Simulation summary

Calculations on Ba3PtPd4Au4 (space group P2, no. 3) with r²SCAN (remark: doubtful: the k-mesh, or the interpolation on it, may be too coarse) yield a lattice constant a of 9.791 Å and a lattice constant c of 9.870 Å.

With HSE, we obtain for the point defect As_{Mg} in post-perovskite magnesium metasilicate (on 1 of 6 sublattice sites) a lattice constant a of 2.692 Å, a lattice constant b of 9.409 Å, a lattice constant c of 6.712 Å, a mean distance from the doped site to its 8 nearest neighbours of 2.313 Å and a change in volume per atom of 5.110 %.

Calculations on La6RuIr2Rh (space group R3, no. 146) with r²SCAN yield a lattice constant a of 7.234 Å and a lattice constant c of 19.51 Å.

Calculations on BaZnAlSi2 (space group I-4m2, no. 119) with r²SCAN yield a lattice constant a of 4.522 Å.

Calculations on Ta2Ru3 (space group I4/mmm) with r²SCAN yield a lattice constant a of 3.168 Å and a lattice constant c of 15.61 Å.

Calculations on TaWMo2Se8 (space group Cm, no. 8) with r2SCAN+D3(BJ) yield a lattice constant a of 26.46 Å, a lattice constant b of 3.341 Å and a lattice constant c of 5.793 Å.

With r²SCAN, we obtain for K2CaHfSe4 (space group P2/m, no. 10) a lattice constant a of 7.209 Å, a lattice constant b of 4.075 Å and a lattice constant c of 7.903 Å.

With r²SCAN, we obtain for ordered In0.75Ga0.25Te0.25S0.75 (space group Pm, no. 6) a lattice constant a of 4.898 Å, a lattice constant b of 4.003 Å, a lattice constant c of 10.68 Å and a β of the conventional cell of 90.81 °.

With HSE, we obtain for Al2SiTe (space group I-42d, no. 122) a lattice constant a of 5.946 Å, a lattice constant c of 11.90 Å, a density of 3.310 g/cm³, a mean distance to the nearest neighbour of 2.507 Å and a mean distance from Si to its 4 nearest neighbours of 2.430 Å.

With GGA-PBEsol, we obtain for the point defect Rh_{Ni} in nickel (space group Fm-3m, no. 225) (on 1 of 27 sublattice sites) a lattice constant a of 3.480 Å, a mean distance from the doped site to its 12 nearest neighbours of 2.481 Å and a change in volume per atom of 1.507 %.

Calculations on Mg3Cd3S4Te2 (space group P3m1, no. 156) with r²SCAN yield a lattice constant a of 4.248 Å and a lattice constant c of 20.93 Å.

With r²SCAN, we obtain for the point defect Se_{W} (site 2 of 2) in monoclinic tungstia (space group P2_1/c, no. 14) (on 1 of 8 sublattice sites) a lattice constant a of 7.251 Å, a lattice constant b of 7.317 Å, a lattice constant c of 10.42 Å, a mean distance from the doped site to its 6 nearest neighbours of 1.888 Å and a change in volume per atom of -5.353 %.